Task: estimate the PET-OMAD-S (machine-learned potential) result for antimony substituting for indium (site 2 of 2) in trigonal Ga2InN3 (P3m1, no. 156) (1 in 6).
Answer: substitution energy E_sub 1.70 eV

Q: What does SevenNet-l3i5 (machine-learned potential) give for In substituting for Ga in a sheet of GaS (1 in 18)?
A: The substitution energy E_sub is 0.29 eV.

Q: What does MACE-MPA-0+D3(BJ) (machine-learned potential) give for carbon substituting for nitrogen (site 1 of 2) in beta-Si3N4 (1 in 16)?
A: The substitution energy E_sub is 3.07 eV.

Q: What does PW91 give for P substituting for Si in Ge2SiC (P3m1) (1 in 9) (remark: doubtful: it includes the strain energy of another functional's geometry)?
A: The substitution energy E_sub is 0.15 eV.